DFT-r2SCAN gives Fe_Co (next to 2 Ag, 8 Co and 2 Cu) in Co6AgCu [C2/m, No. 12] (1 in every 24 substituted) a density of states within about 0.4 eV of the Fermi level of 0.796 states/eV per atom, a spin polarisation near the Fermi level of -68.51 %, a net spin moment of the cell of 45.84 μB and a largest spin moment on one atom of 2.933 μB.
r2SCAN+D3(BJ)-ATM predicts that Ta2NbMo13 [P4/mmm, No. 123] (remark: doubtful) has a density of states within about 0.4 eV of the Fermi level of 0.441 states/eV per atom.
vdW-DF-cx predicts that Ta3Nb5N6 [Amm2] has a density of states within about 0.4 eV of the Fermi level of 0.368 states/eV per atom.
WC predicts that Ti6As2O [C2/m, No. 12] has a density of states within about 0.4 eV of the Fermi level of 0.723 states/eV per atom.
DFT-r2SCAN gives Cu_Ni× in Ba2NiCu [R3m, No. 160] (28 atoms per supercell) a density of states within about 0.4 eV of the Fermi level of 0.816 states/eV per atom.
N12 predicts that Hf substituting for Zr in YZrMo4 [F-43m] (1 in 4) has a density of states within about 0.4 eV of the Fermi level of 0.908 states/eV per atom.
DFT-PBEsol predicts that Sb substituting for Ge in Mg2Ir5B2Ge [P4/mbm] (1 in 4) has a density of states within about 0.4 eV of the Fermi level of 0.189 states/eV per atom.
DFT-r2SCAN gives a neutral Au vacancy (next to 1 Co, 1 Cu and 6 Sn) in CoAu2Cu3Sn6 [P3m1] (36-atom cell) a density of states within about 0.4 eV of the Fermi level of 0.431 states/eV per atom.
DFT-PBEsol predicts that V_Ge× in Ni5GeSi [P4/mmm, No. 123] (28 atoms per supercell) has a density of states within about 0.4 eV of the Fermi level of 1.091 states/eV per atom.
DFT-PBEsol predicts that H_i× in BaSrMgPd [R3m, No. 160] (28 atoms per supercell) has a density of states within about 0.4 eV of the Fermi level of 0.704 states/eV per atom.
SCAN+rVV10 gives Mg_Pt× in Mg2Pt6B [Fm-3m, No. 225] (36 atoms per supercell) a density of states within about 0.4 eV of the Fermi level of 0.320 states/eV per atom.
DFT-PBEsol gives Cd_Al in γ-TiAl (1 in every 16 substituted) a density of states within about 0.4 eV of the Fermi level of 0.910 states/eV per atom.
N12 predicts that CsRbHgF6 [P3m1, No. 156] has a density of states within about 0.4 eV of the Fermi level of 0.605 states/eV per atom.
DFT-PBEsol gives Cd_Cu in MgCu2SnTe4 [P-42m, No. 111] (6.25% Cd substitution) a density of states within about 0.4 eV of the Fermi level of 0.178 states/eV per atom.
rSCAN predicts that a neutral Au vacancy in AuCu2Sn3 [P63/mmc] (36-atom cell) has a density of states within about 0.4 eV of the Fermi level of 0.329 states/eV per atom.
optB88-vdW gives Ir_Rh (9-fold site) in ZrRhSn [P-62c, No. 190] (1 in every 12 substituted) a density of states within about 0.4 eV of the Fermi level of 0.423 states/eV per atom.
DFT-HSE06 gives LaY3LuP5 [Cm, No. 8] a density of states within about 0.4 eV of the Fermi level of 0.056 states/eV per atom.
TM predicts that HfZr2NbN4 [P4/mmm, No. 123] has a density of states within about 0.4 eV of the Fermi level of 0.333 states/eV per atom.
AM05+U predicts that La3O8 [P-31m, No. 162] has a density of states within about 0.4 eV of the Fermi level of 1.637 states/eV per atom.
DFT-r2SCAN predicts that S substituting for N in Ti5Ge3N [P63/mcm] (1 in 4) (remark: doubtful: the average over energy may be far from the value at the Fermi level itself, and can even change the other way) has a density of states within about 0.4 eV of the Fermi level of 0.552 states/eV per atom.
DFT-r2SCAN predicts that TaTiRu4Rh2Al4 [I4mm] has a density of states within about 0.4 eV of the Fermi level of 0.281 states/eV per atom and an energy of mixing from TiRu2RhAl2 and TaRu2RhAl2 in the P4mm structure of -15.06 meV/atom.
DFT-HSE06 predicts that Co_Ru in Ca2RuNiGe2 [P-4m2, No. 115] (1 in every 4 substituted) has a density of states within about 0.4 eV of the Fermi level of 0.404 states/eV per atom, a spin polarisation near the Fermi level of 5.33 %, a net spin moment of the cell of 2.827 μB and a largest spin moment on one atom of 1.863 μB.
vdW-DF2 predicts that Mo_Ta in MgSc2TaN4 [P2/m, No. 10] (1 in every 4 substituted) has a density of states within about 0.4 eV of the Fermi level of 0.187 states/eV per atom.
HSEsol gives V_Ni× in Ni6In2N [Fm-3m, No. 225] (36 atoms per supercell) (remark: doubtful: the average over energy may be far from the value at the Fermi level itself, and can even change the other way) a density of states within about 0.4 eV of the Fermi level of 0.335 states/eV per atom.
DFT-r2SCAN gives a neutral Pd-on-Bi antisite in CaPd3Bi [Imma] (30-atom cell) a density of states within about 0.4 eV of the Fermi level of 0.470 states/eV per atom.
vdW-DF2 predicts that Ge_Ga in Ti3Pt2Ga [P4/mmm, No. 123] (1 in every 4 substituted) has a density of states within about 0.4 eV of the Fermi level of 0.960 states/eV per atom.
LAK gives Mg7Sc [Fm-3m, No. 225] a density of states within about 0.4 eV of the Fermi level of 0.655 states/eV per atom.
r2SCAN+rVV10 gives Ta_Te in Ag2TeSe4 [Pbam, No. 55] (1 in every 4 substituted) a density of states within about 0.4 eV of the Fermi level of 0.458 states/eV per atom.
TASK predicts that NbSn2S4Se2 [C2/m, No. 12] has a density of states within about 0.4 eV of the Fermi level of 0.248 states/eV per atom.
DFT-PBEsol gives V_Te× (5-fold site) in Sn2GeTe4 [P-1, No. 2] (35 atoms per supercell) a density of states within about 0.4 eV of the Fermi level of 0.388 states/eV per atom.
r2SCAN+D3(BJ) predicts that Nb_S× (site 4 of 4) in ordered Hf0.5Zr0.5NbS4 [C2/m, No. 12] (24 atoms per supercell) has a density of states within about 0.4 eV of the Fermi level of 0.379 states/eV per atom.
OFR2 predicts that RbCuF3 [Cmmm, No. 65] has a density of states within about 0.4 eV of the Fermi level of 0.283 states/eV per atom.